Computed values

MACE-MPA-0 (machine-learned potential) gives ordered TiGe0.4Si0.6 (P2/m, No. 10) (remark: without LO-TO splitting) a highest zone-center phonon frequency of 347 cm⁻¹.
PBEsol gives GeHf5N8 (F-43m) (remark: without LO-TO splitting) a highest zone-center phonon frequency of 820 cm⁻¹.
PET-OMAD-S (machine-learned potential) predicts that In4Bi (P-3m1) (remark: without LO-TO splitting) has a highest zone-center phonon frequency of 108 cm⁻¹.
PBEsol gives FeMoSe4 (P2/c, No. 13) (remark: without LO-TO splitting) a highest zone-center phonon frequency of 300 cm⁻¹.